DFT results

PtPb4 (space group Ccce), (001) surface, 10.0 Å film; MACE-MPA-0 (machine-learned potential); surface energy: 0.45 J/m2
(100)-oriented MnP-type nickel monosilicide surface, 7.7 Å thick layer; PBE (remark: doubtful: it includes the strain energy of another functional's geometry); surface energy: 2.08 J/m2
(001)-oriented FeSi-type osmium monosilicide surface (space group P213), 4.8 Å thick layer; LAK (remark: doubtful: it includes the strain energy of another functional's geometry); surface energy: 2.44 J/m2
(11-20)-oriented hexagonal La2AgCuSi2 surface (space group P-6m2), 6.4 Å thick layer; PBEsol; surface energy: 1.36 J/m2